Simulation summary

## hydroxylated α-Al₂O₃(0001) surface with 15.3 bridging OH groups per nm², Zr atom (in Cl2Zr; bonded to 2 Cl, and to 3 O of the surface) of the adsorbed product of the step O-H* + O-ZrCl3* → (O)2ZrCl2* + HCl (earlier: ZrCl4 binds at O-H and loses Cl as HCl), θ = 0.73 nm⁻²
PBEsol ΔSCF on r2SCAN+rVV10 geometries results
remark: its lab check passed, but had no case like this; its calibration, in a metal, may not carry over; the product may have lower forms; less sure for a transition metal in a compound
core-level Zr 3d5/2 binding energy (from the vacuum level of the adsorbate-free surface, calibrated to one measured line): 185.55 eV

## hydroxylated monoclinic ZrO2(-111), with 4.5 bridging OH per nm², surface Zr atom (bonded to 6 O, and to F of the adsorbate; 1.6 Å below the adsorbate-free surface's top heavy atom) beside intact adsorbed SF6, coverage 0.75 per nm²
HSE06 ΔSCF on r2SCAN+rVV10 geometries results
remark: its lab check passed, but had no case like this; its calibration, in a metal, may not carry over; less sure for a transition metal in a compound
core-level Zr 3d5/2 binding energy (from the vacuum level of the adsorbate-free surface, calibrated to one measured line): 185.92 eV

## bare W(110), Zr atom (bonded to 4 N) of intact adsorbed Zr(NMe2)4, coverage 0.88 per nm²
r2SCAN ΔSCF on r2SCAN+rVV10 geometries results
remark: its lab check passed, but had no case like this; its calibration, in a metal, may not carry over; at best metastable, as a reacted form is lower; less sure for a transition metal in a compound
core-level Zr 3d5/2 binding energy (from the Fermi level, calibrated to one measured line): 179.76 eV